Computed values

formula & space group & theory & bulk elastic modulus [GPa] \\
\hline
monoclinic ordered Rb0.75K0.25BF4 & Pm, #6 & r2SCAN meta-GGA & 21 \\